Sc(OH)₂(H₂O)-OSc(OH)₂(H₂O) dissolved in water, before the bond indicated by the dash is attacked by ωB97M-V/SMD//B3LYP-D4 → Sc-O Wiberg bond order (bond to the leaving group) 0.47, intrinsic atomic orbital charge on the central Sc 1.46 e, intrinsic atomic orbital charge on the leaving O -0.84 e